Computed values

Crystal  Space group  Case  Functional  Remark  Result
elementary step *CH₃OH → *CH₂OH + *H on tetragonal-phase MoSi₂(110) with mixed Mo/Si termination  -  -  rev-vdW-DF2  not checked against measurements  energy of reaction with all species adsorbed separately 0.48 eV
reaction of the HF₂⁻ anion with Y(OH)₂(H₂O)–OY(OH)₂(H₂O) (model compound for Y₂O₃) that cleaves the Y–O linkage in water  -  3 additional explicit waters, etchant concentration 1 mol/L, via initial coordination of the entering group to the metal  ωB97M-V/SMD//B3LYP-D4  this method missed its lab check; the metal has fewer neighbors than in many solids, so may react far more easily than its film; the metal may hold too few waters; ωB97M-V's barriers on metals are below measured ones; forms with a further bridge, which can be much lower, were left out  solvation contribution to the Gibbs free energy of activation (implicit solvent, 25 °C) -25.6 kJ/mol; zero-point energy contribution to the Gibbs free energy of activation at 25 °C -4.7 kJ/mol; thermal enthalpy contribution to ΔG‡ at 25 °C -2.5 kJ/mol; -TΔS term in the Gibbs free energy barrier at 25 °C 2.8 kJ/mol
monoclinic ZrO2  P21/c  interstitial C, net spin 1 μB at charge -3 and 0 μB at charge -4, in a metastable form at charge -4  HISS  one charge is never the lowest (negative U); the same atoms are lower as another defect; such barriers missed their lab check, and real ones can be far lower  classical electron capture barrier at charge -3 from the configuration coordinate diagram 0.01 eV; ΔEb for e⁻ capture (Marcus), initial charge state -3 0.02 eV
the gas-phase ligand exchange Co(acac)2 + SiH2I2 → Co(acac)I + SiH2IOC(CH3)(CHC(CH3)(O))  -  acac: acetylacetonate  r2SCAN-D4//ωB97X-D3(BJ)  not checked against measurements  ΔH_rxn at 298 K 19.0 kJ/mol
amorphous HfO₂/monolayer WS₂ stack  -  O atom (bonded to 3 Hf at 2.00 to 2.18 Å; 2.4 Å from the defect's centre; 4.1 Å into the amorphous HfO2 from the interface) at an O vacancy (charge +1; spin moment 1 μB; 3.2 Å into the amorphous HfO2 from the interface) in a stack  HSE06 ΔSCF on HSE06+D3(BJ) geometries  atoms' shifts narrowly missed their lab check; one small model of the interface; the mean of any spin-split line  change in the same atom's O 1s binding energy on introducing the defect 0.47 eV
an extra Zr atom in amorphous Ru50Zr50  -  relaxed from the largest voids, mean over sites  RPBE on r2SCAN geometries  not checked against measurements; a learned potential made the glass  insertion energy relative to bulk Zr 0.02 eV
phosphorus-doped ZnTe (F-43m) with a dopant concentration of 2.8×10²⁰ atoms/cm³ (1.56% of the tellurium replaced)  -  without spin-orbit coupling, r2SCAN+rVV10 cell size and shape kept as before doping, periodically spaced neutral dopants  TASK on r2SCAN geometries  not checked against measurements  EV(doped) − EV(undoped) with the host cores aligned 0.030 eV; spectral weight retained by the valence band edge 98 %; P character at the top of the valence band 2.0 %; ΔE_CBM (doped minus undoped, host cores aligned) 0.008 eV; unfolded spectral weight of the conduction band minimum 99 %; CBM weight on P 0.9 %
2L In₂S₃ (α-In₂Se₃ type, fourfold sides inward, AcBbA BcCaB)  -  with +2% biaxial strain applied, stacking notation starts at the bottom, capitals mark anions  LDA  not checked against measurements; a layer's own planes slip at some shifts, so it may keep its form only by symmetry  valence-band maximum (VBM) vs. vacuum above the slab -7.222 eV; CBM vs. vacuum (top surface) -6.384 eV
interstitial H near the interface of amorphous HfO2 on monolayer WSe2  -  0.4 Å into the monolayer WSe2 from interface 2, bonded to 1 O at charge +1, bonded to 1 Hf at charge -1, Fermi level at the VBM of monolayer WSe2, against H2 molecules  r2SCAN+rVV10  one site in one model; its depth differs with its charge; not checked against measurements  defect formation energy E_f for q = +1 -1.20 eV
a-Ga₂O₃  -  O atom (bonded to 3 Ga at 1.84 to 2.06 Å), quenched structure 7, no defects  HSE06 on r2SCAN geometries  such values missed their lab check; a learned potential made the glass  ¹⁷O QCC (C_Q) 5.22 MHz
O/Ru(0001) at θ = 1/4 ML, hcp hollow sites, (2×2)  -  gain peak (mostly the symmetric C-H stretch of CH2 bonded to C and Zn) in the infrared difference spectrum (after less before, reacting groups only, field normal to the surface, 20 cm-1 line width) of the step ZnEt2 → ZnEt* + Et*, 1.0 nm² surface cell  r2SCAN+rVV10  not checked against measurements; the product may have lower forms  gain in integrated IR intensity per cell, taken as that of one line of matching height 8.7 km/mol
gaseous TaCl5(PH3)  -  name: pentachloro(phosphine)tantalum  G0W0@ωB97X-D3(BJ)//ωB97X-D3(BJ)  not checked against measurements  binding energy of occupied level 1 counted down from the HOMO, degenerate levels counted once 10.8 eV; binding energy of occupied level 2 counted down from the HOMO, degenerate levels counted once 10.8 eV; binding energy of occupied level 3 counted down from the HOMO, degenerate levels counted once 11.5 eV; binding energy of occupied level 4 counted down from the HOMO, degenerate levels counted once 12.8 eV; binding energy of occupied level 5 counted down from the HOMO, degenerate levels counted once 13.2 eV; binding energy of occupied level 6 counted down from the HOMO, degenerate levels counted once 13.5 eV
gas-phase ion-pair formation e⁻ + Te(NH2)(OtBu) → Te(NH2)⁻ + OtBu⁺ (rearranged) + e⁻  -  -  ωB97M-V//ωB97X-D3(BJ)  not checked against measurements  thermochemical threshold at 0 K 6.63 eV
water attack facilitated by NH₃(aq) on the SiN_x model cluster Si(NHSiH₃)(OH)₂-NHSiH₃ with rupture of the Si–N bond  -  3 additional explicit H₂O, etchant at 1 mol L⁻¹, associative reaction path  r2SCAN-D4/SMD//B3LYP-D4  this method missed its lab check; in ωB97M-V/SMD it lies below a neighboring minimum, so is no barrier from that side  Gibbs free energy of TS3 (Si-N bond cleavage) relative to the separated reactants at 25 °C 27.9 kJ/mol
self-trapped holes (a peroxide at charge +2) in amorphous InGaZnO4 (cooled at 3 K/ps)  -  charge +2, as a peroxide ion, with O bonded to Ga at 1.93 Å, Ga at 1.98 Å, Zn at 2.48 Å, and O bonded to Zn at 1.97 Å, Zn at 2.07 Å  r2SCAN  a learned potential made the glass  O–O bond length 1.490 Å; highest local vibrational mode frequency of the defect (harmonic, frozen host) 854 cm⁻¹; average Bader charge of those O atoms -0.71 e
near-surface diffusion of H deeper into Si/Ti-terminated TiSi(210)  -  axes b < c < a, the most weakly bound atom of an adsorbed layer of 10.3 H atoms/nm² (10 per cell), with the others left on the surface, from its most stable site up to 2.15 Å deep to that 2.15 to 4.3 Å deep, no tunneling  RPBE + harmonic transition-state theory on rescaled rev-vdW-DF2 geometries and vibrations  not checked against measurements; the saddle leads to a state with another adatom moved  log₁₀(k/s⁻¹) at 200 °C 4.1; log₁₀(k/s⁻¹) at 300 °C 5.7; log₁₀(k/s⁻¹) at 400 °C 6.8
zinc-blende ZnSe  -  Pb_Zn defect, total magnetic moment 0 μB for q = +2 and 1 μB for q = +1  DD-r2SCAN  such values missed their lab check  E(q = +2, Req of q = +1) − E(q = +2, Req of q = +2) 0.37 eV; HR factor, q = +2, starting at the q = +1 geometry 17; effective phonon energy at charge +2, +2/+1 configuration coordinate 20 meV; E(q = +1, Req of q = +2) − E(q = +1, Req of q = +1) 0.43 eV; HR factor, q = +1, starting at the q = +2 geometry 20; effective phonon energy at charge +1, +2/+1 configuration coordinate 20 meV
amorphous In-Ga-Zn oxide (In:Ga:Zn = 2:1:3)  -  O atom (neighbours Zn at 2.03 Å (which has 4 O), In at 2.10 Å (5 O), Zn at 2.17 Å (5 O), In at 2.17 Å (6 O); 3.36 Å from the defect) at an O vacancy (charge 0; the missing O was bonded to 2 In and 2 Zn; nearest metals Zn at 1.4 Å, In at 1.8 Å, Zn at 1.9 Å, In at 2.5 Å and In at 3.5 Å), 1 eV broadening, energy scale calibrated to ZnO's measured peak  r2SCAN with half a core hole  such values missed their lab check; a learned potential made the glass  X-ray absorption onset E_onset at the O K edge (0.25 Mb criterion) 531.30 eV; absorption-weighted mean photon energy ⟨E⟩ at the O K edge from 528 to 548 eV 538.55 eV; oxygen K-edge absorption peak energy (1st of 3 peaks) 533.4 eV; photon energy of O K-edge absorption peak 2 of 3 539.0 eV; oxygen K-edge NEXAFS peak position (3rd peak out of 3) 540.9 eV
amorphous InGaZnO_x (In/Ga/Zn molar ratio 4/1/1)  -  O atom (bonded to 2 In and 1 Ga; to 2 In, 1 Ga and 1 Zn without the defect; 2.37 Å from the defect) at an O vacancy (charge +2; the missing O was bonded to 4 In; nearest metals In at 2.2 Å, In at 2.4 Å, In at 2.5 Å, In at 2.7 Å and In at 3.6 Å)  r2SCAN  such values missed their lab check; a learned potential made the glass  ¹⁷O QCC (C_Q) 5.13 MHz; electric-field-gradient (EFG) asymmetry η 0.23
amorphous In-Ga oxide (In:Ga = 3:1)  -  O atom (neighbours Ga at 1.93 Å (which has 4 O), In at 2.20 Å (5 O), In at 2.37 Å (5 O), In at 2.42 Å (6 O); 3.18 Å from the defect) at an O vacancy (charge 0; the missing O was bonded to 2 In and 2 Ga; nearest metals Ga at 1.7 Å, In at 2.3 Å, Ga at 2.4 Å, In at 2.5 Å and Ga at 3.5 Å)  r2SCAN ΔSCF  not checked against measurements; a learned potential made the glass; the structure isn't a minimum in HSE06; it may ionize in a larger cell  O 1s chemical shift in binding energy, referenced to the average of all O sites in the defect-free film 0.62 eV
bare Si(001) slab with the (2×1) reconstruction  -  band of the bend of SnH bonded to three Si (2 modes per cell) at the reacting site after the step AsH3(g) → AsH2* + H* (at the two atoms of one dimer (bare Si and bare Sn)), 2.4 nm² surface cell  PBEsol  not checked against measurements; the product may have lower forms; rough, from few k-points  absolute IR intensity A per cell (E ∥ surface, both directions summed) 780 km/mol
encounter complex Al(N(CH₃)₂)3·F preceding the gas-phase abstraction that forms Al(CH₃NCH₂)(N(CH₃)₂)2 + HF  -  doublet spin state  r2SCAN-D4//ωB97X-D3(BJ)  not checked against measurements  enthalpy change from the free reactants at 298 K -461.5 kJ/mol
amorphous SiO₂ with a surface F coverage of 4.1 nm⁻²  -  etch step (*O)3SiF + HF(g) + H2O(g) → (*O)2SiF2 + *OH + H2O(g) (HF breaking the Si-O back bond, with H2O as the proton's relay), cleavage of the 1.64 Å bond of the Si initially coordinated by F at 1.56 Å and O at 1.61, 1.62 and 1.64 Å, cell area 1.45 nm²  r2SCAN+rVV10  not checked against measurements; one patch of a glass that a learned potential made; one site of one small amorphous model; the surface is metastable, as it has a lower form  total adsorption energy of the two co-adsorbed reactants (negative for exothermic adsorption) -1.16 eV; net energy change from isolated reactants to isolated products -1.23 eV; energy of the separated products relative to the separated reactants for the best site found -1.33 eV; reaction energy ΔEr (free reactants to adsorbed products, desorption excluded) -1.85 eV; energy required to desorb the volatile reaction product 0.62 eV
short-circuited TiN(111)/wz-Al₀.₆₇Sc₀.₃₃N(0001)/TiN(111) heterostructure with each electrode terminated by its Ti plane  -  8 cation planes thick, ordered alloy with zigzag chains of the rarer cation, rock-salt TiN strained to fit the film, abrupt single-domain model, with 1/3 H added for each outermost cation at its top interface  PBEsol on r2SCAN+rVV10 geometries  not checked against measurements; the electrode is strained by up to 5.6%; such voltages were far off in lab checks, mostly with the wrong sign  built-in voltage Vbi (top minus bottom electron barrier, D = 0) -0.11 V
first intermediate in the aqueous cleavage of the Sn-O bond of Sn(CH3)2(OH)-OSn(OH)2CH3 (a cluster model of a tin-oxo resist) by HF2⁻  -  3 further explicit waters, etchant at 1 mol/L, a path on which the metal first binds the new group; at this point: with the bond whole and a new group other than water on the metal  B3LYP-D4/C-PCM  -  Sn–O_LG distance (LG: leaving group) 2.004 Å; new-bond length d(Sn–F) 2.114 Å; angle subtended at the central atom by the added group and the leaving group 89 °
hydrogen in-diffusion at the ferromagnetic nickel(100) surface  -  H areal density 1.8 nm⁻², from the energetically preferred site in the top 2.15 Å to that 2.15–4.3 Å below the surface  r2SCAN+rVV10 on rescaled rev-vdW-DF2 geometries  the same calculation in rev-vdW-DF2 missed its lab check  overall energy barrier without zero-point correction 0.34 eV
wurtzite AlN  P63mc  Sc on Al's site next to a vacancy of N, in its lowest form at each charge  HSE06  not checked against measurements  trap level Et − Ev (0/-1) 4.23 eV; pressure coefficient of the (0/-1) transition level relative to the valence band maximum 9 meV/GPa; linear pressure coefficient of E_CBM − ε(0/-1) 35 meV/GPa
gas-phase addition of HBr to WO₂Cl₂ to form WO(OH)BrCl₂  -  -  ωB97X-D3(BJ)  -  298 K reaction entropy at 1 bar -132.9 J/(mol K); ZPE contribution to the enthalpy of reaction 12.8 kJ/mol
hafnium dioxide  #29  La_Hf defect, charge +1, spin 1, about C1 symmetry, nucleus: Hf with 7 O at 2.03 to 2.26 Å, 8.28 Å from the atom with the most spin  PBEsol on HSE06 geometries  a lower, rearranged state exists; the defect's images may have set the spin's place; the electron may be partly the host's own; the isotropic part lacks core polarization  isotropic component of the ¹⁷⁷Hf hyperfine tensor 2.98 MHz; ¹⁷⁷Hf anisotropic hyperfine parameter b (A∥ = a + 2b) 2.66 MHz
β-Si3N4(0001) with 6.0 NH2 and 6.0 NH per nm²  -  reaction N-H* + VCl4 → N-VCl3* + HCl (first ligand exchange), 1.50 nm² cell  HSE06-D3(BJ)//r2SCAN+rVV10 with a ωB97M-V cluster correction  not checked against measurements  binding energy before reaction (negative if bound) -1.13 eV
zirconium disilicide  #63  single additional Cl atom, kick-out configuration on an Si site  RPBE  not checked against measurements; a lower pair with a displaced host atom isn't counted; a host atom left its site as it relaxed  defect formation energy relative to the lowest-energy Cl site at the Zr-rich limit where a native defect becomes spontaneous 3.37 eV; defect formation energy relative to the lowest-energy Cl site at the Si-rich limit where a native defect becomes spontaneous 1.90 eV; ΔEf relative to the most stable Cl site (midpoint chemical potentials) 2.64 eV
rutile titania  -  Mn_Ti defect, total magnetic moment 4 μB for q = -1 and 5 μB for q = -2  r2SCAN  depends on the cell's size; such energies were too low in their lab check  vertical photoionization energy for electron emission from charge state -2 1.25 eV